DFT results

An ordered monolayer of the amine C10H6F17N (R-NH2 → RNH2*, R = 1H,1H,2H,2H-perfluorodecyl) on bare Pt(111) (2.5 molecules per nm², 1 per cell) was studied in rev-vdW-DF2 (remark: not checked against measurements), where its grafting energy per molecule from the vapour onto the ungrafted surface (favourable when negative) equals -2.01 eV, its reaction energy per unit area relative to the uncoated surface and gas-phase molecules (negative = favorable) equals -5.0 eV/nm² and its surface work function prior to functionalisation equals 5.99 eV.
an As dangling bond (backed by two Ga and one As) with added OH near the interface of Al2O3 on As-terminated GaAs(001) (in GaAs, 1.2 Å from the lower As-terminated GaAs(001)/Al₂O₃ interface (no. 2)) was studied in HISS (remark: one site in one model; the site was built around H, so may be tight; a lower structure may be missing; the passivant also bonds to other atoms; a nearby site is lower; a lower state of another sort isn't counted; not checked against measurements), where its OH binding energy (positive = bound) vs. the free radical, charge state -1 before and after equals 2.11 eV.
Within HSE06, a Li–C defect pair (Liᵢ–C_O) in β-Ga₂O₃ (charge 0, spin 1/2, on the O site with 4 Ga at a mean 2.01 Å, about C1 symmetry, nucleus: Ga with 3 O at 1.82 to 1.94 Å, 1 C at 1.92 Å and 1 Li at 2.33 Å, 1.92 Å from the atom with the most spin) (remark: this charge is never the stable one; the sign means little, as η is near 1) is found to have a CQ(⁶⁹Ga) of 38.8 MHz and an EFG asymmetry parameter η of 0.90.
Within r²SCAN+rVV10, the band of the bend of SiH bonded to three Si (2 modes per cell) at the reacting site after the step O-H* + O-HfCl3* → (O)2HfCl2* + HCl (earlier: HfCl4 binds at O-H and loses Cl as HCl) on fully passivated Si(100)-2×1 with one OH on each dimer atom along one side of the row and one H on each along the other (simulation cell of 1.2 nm²) (remark: the product may have lower forms) is found to have an intensity-weighted ⟨ν̃_harm⟩ of 616 cm⁻¹ and a vibrational wavenumber in the harmonic approximation with hydrogen exchanged for deuterium of 458 cm⁻¹.
a C dangling bond (backed by three C, a C on a Si site of the top layer) with Al in place of the C near the interface of SiO2 on the polar faces of 4H-SiC (model 4) (1.1 Å deep in 4H-SiC, interface 1, Si-face (0001) 4H-SiC/SiO₂) was studied in HSE06 (remark: one site in one model; shallow levels aren't counted), where its energetically favored charge state across the whole 4H-SiC bandgap equals 0.00 e.
one Sr atom on free-standing pristine monolayer GaSe was studied in r²SCAN+rVV10 (remark: not checked against measurements), where its Eb for penetration through the sheet, from the landing site equals 2.11 eV.
Within LC-ωPBE-D3(BJ)/SMD//B3LYP-D4, the aqueous cleavage of the Si-Ge bond of SiH2(OH)-GeH3 (a cluster model of SiGe) by NH2O⁻ (3 further explicit waters, etchant at 1 mol/L, associative path) (remark: this method missed its lab check; ωB97M-V's barriers for Ge and SiGe are far above those from measured etch rates) is found to have a free energy of activation ΔG_act (25 °C, max. rise from reactants or any prior minimum) of 30.7 kJ mol⁻¹ and a lg(k/s⁻¹) per bond from Eyring theory at 25 °C and c(etchant) = 1 mol/L of 7.4.
A H–Al defect pair (Hᵢ–Al_Si) in beta-Si₃N₄ (total spin moment of 0 μB in the 0 charge state and 1 μB in the -1 charge state, with a metastable structure in the 0 charge state) was studied in HSE06 (remark: a lower electronic state was found; one charge is never the lowest (negative U); one vibration describes it poorly; such values missed their lab check), where its Huang-Rhys parameter for charge state 0, from the relaxed geometry of charge state -1 equals 15, its effective vibrational quantum ħΩ at charge 0 along the generalized coordinate Q between charge states 0 and -1 equals 329 meV and its effective vibrational quantum ħΩ at charge -1 along the generalized coordinate Q between charge states 0 and -1 equals 59 meV.
Within r²SCAN+rVV10 on rescaled PBEsol geometries, the solute Co on the (111) surface of Ir (Fm-3m) (unreconstructed, with the B step (close-packed, with a triangular microfacet), on the vicinal (332) surface with terraces 12.5 Å wide, one Co per 8.1 Å of step, with Co in place of a top-layer Ir atom in the terrace's middle) is found to have a Co magnetic moment of 2.0 Bohr magnetons.
A Nb–In defect pair (Nb_Hf–In_Hf) in m-HfO₂ (net magnetization 0 μB (q = 0), 1 μB (q = -1)) was studied in HISS (remark: this method missed its lab check), where its transition level ε(0/−) measured from the VBM equals 4.39 eV and its transition level ε(0/−) measured down from the CBM equals 2.19 eV.
Within PBEsol on r²SCAN geometries, Ir diffusion via vacancies in NiSi₂ (Fm3̄m) (substitutional on the Ni site, paired with V_Ni) (remark: not checked against measurements) is found to have a solute–vacancy binding energy (positive = attractive) of 0.00 eV.
cyclo[C(CH₃)(NCH₃)N(CH₃)SiH₂]* → cyclo[C(CH₃)(NCH₃)N(CH₃)SiH]* + H* on the Ni/Si-terminated NiSi(010) surface (axes b < a < c) was studied in RPBE//rev-vdW-DF2 (remark: a bond is so stretched that an adsorbate may be little more than its pieces; no saddle, as the path falls straight to the products), where its energy of the highest point on the proposed path relative to the adsorbed reactant equals 0.00 eV.